Simulation summary

Task: estimate the r2SCAN with HSE06 band edges result for an Y_i center in hexagonal Y2O2S (#164).
Answer: number of unpaired spins in charge state -2 1

Task: estimate the r2SCAN + SOC result for AlMnYS4 (#74).
Answer: MAE per unit volume 0.030 MJ/m³